DFT results

Formula	Symmetry	Case	Functional	Remark	Result
Fe$_5$As$_4$	Imm2	-	r2SCAN	-	DOS near E$_F$ (about ±0.4 eV) 0.613 states/eV per atom; spin polarization P close to the Fermi level -29.65 %; largest local magnetic moment (spin contribution) 2.870 μ_B
changchengite (IrBiS)	-	-	HSE06	-	calculated band gap E$_g$ 1.47 eV
MgVO$_3$	Cmcm	-	HSE06	-	calculated energy gap between occupied and unoccupied states 4.102 eV; largest local magnetic moment (spin contribution) 0.784 μ_B
Heusler Co$_2$FeSi	-	-	PBEsol+DMFT	-	maximum dynamically screened moment of a d shell in the paramagnetic state 2.515 μ_B; highest instantaneous on-site magnetic moment of the d electrons 2.722 μ_B
spinel ZnGa$_2$O$_4$	Fd$\bar{3}$m	Ge substitutional on Zn (Ge$_\text{Zn}$), 1-in-4 replacement	PBEsol	-	ΔE$_{sub}$ 2.29 eV
Na$_6$H$_2$Cl$_3$F	Cm	-	SevenNet-l3i5 (machine-learned potential)	-	cell volume per atom 18.9 Å³ per atom
Cd$_4$TeS$_2$Se	Cm	-	r2SCAN	-	ΔE$_f$ -0.70 eV per atom
Y$_4$Se$_5$Te	C2/m	neutral missing Se atom (v$_\text{Se}$) (site 2 of 3), 30-atom supercell	HSE06	-	calculated largest spacing between adjacent energy levels near the Fermi level 1.317 eV; calculated energy gap between occupied and unoccupied states 0.000 eV
ZrMoAl$_6$	P4/mmm	Hf substitutional on Zr (Hf$_\text{Zr}$), 1-in-4 replacement	HSE06	-	DOS near E$_F$ (about ±0.4 eV) 0.198 states/eV per atom
BaSO4	Pnma	(100) surface, 13.3 Å film	r²SCAN+D3(BJ)-ATM	-	ionization potential 5.25 eV
BaLa$_3$	P4/mmm	-	vdW-DF-cx	doubtful: it includes the strain energy of another functional's geometry	ΔE$_f$ 0.08 eV per atom
Cd3ZnSe2Te2	Amm2	neutral Zn vacancy, 32-atom cell, from the pure elements	PBEsol	-	formation energy E$_f$ 2.35 eV